Within G0W0 from r2SCAN + r2SCAN+rVV10 relaxation energies, K<sub>W</sub> in 2H-tungsten disulphide (P6<sub>3</sub>/mmc) (remark: not converged with the cell's size; a charge may not be stable; a lower state may be missing; a doubtful quasiparticle; not checked against measurements) is found to have a transition level ε(-2/-3) measured from the VBM of 1.68 eV.
Pd adatom on a freestanding InSe monolayer was studied in r2SCAN+rVV10 (remark: such values missed their lab check), where its transition level ε(+1/0) measured from the VBM equals -0.16 eV, its transition level ε(+1/0) measured down from the CBM equals 2.23 eV, its CTL (+1/0) w.r.t. vacuum equals -6.42 eV, its transition level ε(0/-1) measured from the VBM equals 2.43 eV, its transition level ε(0/-1) measured down from the CBM equals -0.35 eV and its CTL (0/-1) w.r.t. vacuum equals -3.84 eV.
Within DD-r2SCAN, a vacancy of In in CuAu-I ordered InGaAs2 (P-4m2) (an ordered alloy, in its lowest form at each charge) (remark: not checked against measurements) is found to have a transition level ε(-1/-2) measured from the VBM of 0.48 eV, a shift per unit pressure of the (-1/-2) defect level measured from the valence band edge, E<sub>T</sub> − E<sub>V</sub> of 4 meV/GPa and a shift per unit pressure of the (-1/-2) trap depth measured from the conduction band edge, E<sub>C</sub> − E<sub>T</sub> of 96 meV/GPa.
niobium occupying one zirconium site in a single layer of β-ZrNCl in vacuum was studied in r2SCAN+rVV10 + spin-orbit coupling (remark: a shallow level, mostly set by the cell's size; depends on the cell's size; such values missed their lab check), where its transition level ε(+1/0) measured from the VBM equals 1.82 eV, its transition level ε(+1/0) measured down from the CBM equals 0.37 eV and its CTL (+1/0) w.r.t. vacuum equals -5.13 eV.
N on O's site in amorphous InGaZnO4 (at an O site originally bonded to Ga at 1.89 Å, Zn at 2.07 Å, In at 2.13 Å, Zn at 2.15 Å) was studied in HSE06 (remark: a learned potential made the glass; not checked against measurements, and a related check on crystals missed; one site in one model), where its transition level ε(+1/-1) measured from the VBM equals 1.84 eV.
an adatom of Bi on free-standing monolayer 2H-MoS2 was studied in HSE06 (remark: such values missed their lab check), where its transition level ε(+1/0) measured from the VBM equals 0.87 eV, its transition level ε(+1/0) measured down from the CBM equals 1.35 eV and its CTL (+1/0) w.r.t. vacuum equals -5.50 eV.
Cl on Se's site in free-standing monolayer SnSe (puckered) was studied in dielectric-dependent range-separated hybrid r2SCAN (remark: the same atoms are lower as another defect; such values missed their lab check), where its transition level ε(+1/-1) measured from the VBM equals 1.47 eV, its transition level ε(+1/-1) measured down from the CBM equals 0.73 eV and its CTL (+1/-1) w.r.t. vacuum equals -3.62 eV.
Within r2SCAN with HSE06 band edges, H on N's site in Al7BN8 (Cm) (an ordered alloy, on the 2a site with 1 B + 3 Al neighbours at a mean 1.83 Å) (remark: the host's gap may be too narrow) is found to have a transition level ε(+2/0) measured from the VBM of 2.97 eV and a transition level ε(+2/0) measured down from the CBM of 2.11 eV.
Within HSE06, bismuth adatom on free-standing single-layer 1T-SnS<sub>2</sub> (remark: depends on the cell's size; such values missed their lab check) is found to have a transition level ε(0/-1) measured from the VBM of 2.57 eV, a transition level ε(0/-1) measured down from the CBM of -0.04 eV and a CTL (0/-1) w.r.t. vacuum of -4.88 eV.
Within HSE06 + a hydrogenic model with r2SCAN's band mass, H<sub>N</sub> in InN (indium(III) nitride) (remark: an unsure finite-size correction; this method missed its lab check) is found to have a transition level ε(+2/+1) measured from the VBM of 0.66 eV, a transition level ε(+2/+1) measured down from the CBM of 0.02 eV, a transition level ε(+1/0) measured from the VBM of 0.68 eV and a transition level ε(+1/0) measured down from the CBM of 0.00 eV.
Within r2SCAN, interstitial H next to interstitial O in HfZrO4 (Pc) (an ordered alloy, in its lowest form at each charge) (remark: not checked against measurements) is found to have a transition level ε(+1/-1) measured from the VBM of 1.14 eV, a shift per unit pressure of the (+1/-1) defect level measured from the valence band edge, E<sub>T</sub> − E<sub>V</sub> of 5 meV/GPa and a shift per unit pressure of the (+1/-1) trap depth measured from the conduction band edge, E<sub>C</sub> − E<sub>T</sub> of 8 meV/GPa.
Within rev-vdW-DF2, hydrogen ad-atom on a free-standing single sheet of hexagonal BN (remark: such values missed their lab check) is found to have a transition level ε(+1/0) measured from the VBM of 1.84 eV, a CTL (+1/0) w.r.t. vacuum of -4.13 eV, a transition level ε(0/-1) measured from the VBM of 1.94 eV and a CTL (0/-1) w.r.t. vacuum of -4.03 eV.
Within DD-RSH-CAM, Y<sub>Ti</sub> in cubic STO (Pm-3m) (remark: a lower state may be missing; this method missed its lab check) is found to have a transition level ε(0/-1) measured from the VBM of 0.93 eV and a transition level ε(0/-1) measured down from the CBM of 3.34 eV.
Fe<sub>Ga</sub> in monoclinic gallium(III) oxide (on the 4i site with 6 O neighbours at a mean 2.00 Å) was studied in DD-RSH-CAM (remark: less sure for a partly filled d or f shell; the carriers may be the host's own; a charge may not be stable; the host's gap may be too wide; this method missed its lab check), where its transition level ε(+3/+2) measured from the VBM equals 1.29 eV and its transition level ε(+3/+2) measured down from the CBM equals 4.46 eV.
Interstitial O in YAl3N4 (Cm) (an ordered alloy) was studied in r2SCAN with HSE06 band edges (remark: a lower state may be missing; the host's gap may be too narrow), where its transition level ε(0/-2) measured from the VBM equals 2.24 eV and its transition level ε(0/-2) measured down from the CBM equals 1.47 eV.
Within HSE06, interstitial Ta in 4H-SiC (P63mc) (remark: a lower state may be missing; spin-orbit coupling matters here, and is left out; less sure for a partly filled d or f shell; a charge may not be stable; the host's gap may be too narrow; this method missed its lab check) is found to have a transition level ε(+4/+3) measured from the VBM of 0.26 eV and a transition level ε(+4/+3) measured down from the CBM of 2.88 eV.
Within DD-r2SCAN, Cu<sub>C</sub> in C (carbon) (Fd-3m) (net spin 3 μB at charge 0 and 2 μB at charge -1) is found to have a transition level ε(0/-1) measured from the VBM of 2.87 eV and a transition level ε(0/-1) measured down from the CBM of 2.72 eV.
Within DD-RSH-CAM, Au<sub>i</sub> in alpha-silicon nitride (remark: a lower state may be missing; spin-orbit coupling matters here, and is left out; less sure for a partly filled d or f shell; this method missed its lab check) is found to have a transition level ε(+1/0) measured from the VBM of 4.46 eV, a transition level ε(+1/0) measured down from the CBM of 2.79 eV, a transition level ε(0/-1) measured from the VBM of 4.77 eV and a transition level ε(0/-1) measured down from the CBM of 2.48 eV.
The As<sub>N</sub>-v<sub>Ga</sub> complex in GaN (gallium(III) nitride) (net spin 1 μB at charge -2 and 0 μB at charge -3) was studied in HISS (remark: this method missed its lab check), where its transition level ε(-2/-3) measured from the VBM equals 3.29 eV and its transition level ε(-2/-3) measured down from the CBM equals 0.77 eV.
Ga<sub>Si</sub> in alpha-quartz silicon dioxide was studied in r2SCAN with HSE06 band edges + a polaron self-interaction correction (remark: the host's gap may be too narrow; this method missed its lab check), where its transition level ε(0/-1) measured from the VBM equals 2.59 eV and its transition level ε(0/-1) measured down from the CBM equals 5.21 eV.
an adatom of Cl on free-standing monolayer SnS (puckered) was studied in dielectric-dependent range-separated hybrid r2SCAN (remark: such values missed their lab check), where its transition level ε(+1/-1) measured from the VBM equals 1.29 eV, its transition level ε(+1/-1) measured down from the CBM equals 1.79 eV and its CTL (+1/-1) w.r.t. vacuum equals -4.38 eV.
Within G0W0 from r2SCAN + r2SCAN relaxation energies, Ru<sub>Al</sub> in AlN (aluminum nitride) (remark: less sure for a partly filled d or f shell; the host's gap may be too narrow; not converged with the cell's size; not checked against measurements) is found to have a transition level ε(+2/+1) measured from the VBM of 1.32 eV and a transition level ε(+1/0) measured from the VBM of 3.16 eV.
Within DD-r2SCAN, interstitial Co in α-Al2O3 (R-3c) (net spin 2 μB at charge +3 and 3 μB at charge +2, in a metastable form at charge +3) (remark: a lower electronic state was found) is found to have a transition level ε(+3/+2) measured from the VBM of 1.57 eV and a transition level ε(+3/+2) measured down from the CBM of 8.58 eV.
C<sub>Te</sub> in ZnTe (zinc telluride) was studied in HSE06 (remark: spin-orbit coupling matters here, and is left out; may be too deep; a less sure level), where its transition level ε(0/-1) measured from the VBM equals 0.06 eV and its transition level ε(0/-1) measured down from the CBM equals 2.27 eV.